Calculated properties

A neutral Ca vacancy in CaZrO3 (R3c) (Ca-rich) was studied in r²SCAN, where its change in net magnetic moment equals 0.0 μ_B.

Within r2SCAN with HSE06 band edges, a Pr-on-Ba substitution in BaSi7N10 (Pc) (remark: 4f levels left out) is found to have a (3-/2-) thermodynamic transition level above the valence band edge of 4.81 eV and a (3-/2-) thermodynamic transition level below the conduction band edge of 0.46 eV.